Mg₂PdAl (P6₃/mmc)
functional: LDA
calculated Eg: 0.00 eV